First-principles data

We ran DFT-HSE06 on tetragonal BiGaNi2Zr2 (1 0 1) in I-42d (ZrBi-terminated, with Ni and ZrGa beneath, from the bulk band edges) and found that its ionization energy is 4.3 eV.
When trigonal Sr2BaO3 (10-10) in P-3m1 (terminated by O (out of SrO), with Sr (out of SrO) and BaO beneath, from the bulk band edges) is calculated with DFT-r2SCAN, the ionization energy is 4.8 eV.